First-principles data

- monoclinic hafnium(IV) oxide (space group P2₁/c, #14), Nb_Hf–La_Hf pair, charge +2, spin 1, about C1 symmetry, nucleus: O with 3 Hf at 2.13 to 2.16 Å, 1 O at 2.36 Å and 1 La at 2.37 Å, 2.36 Å from the atom with the most spin: DD-PBE0 on HSE06 geometries a_iso(¹⁷O) -3.49 MHz, ¹⁷O dipolar hyperfine coupling T (A∥ = a_iso + 2T) -5.62 MHz, local spin population from Voronoi analysis 0.061 electrons
- alpha-aluminum(III) oxide, V_O–Zn_Al pair, charge 0, spin 1/2, about C1 symmetry, nucleus: O with 4 Al at 1.87 to 1.98 Å, 3.9 Å from the atom with the most spin: r2SCAN on HSE06 geometries (remark: in a test radical the isotropic part was over 25% off the all-electron value) a_iso(¹⁷O) -24.9 MHz, ¹⁷O dipolar hyperfine coupling T (A∥ = a_iso + 2T) -4.98 MHz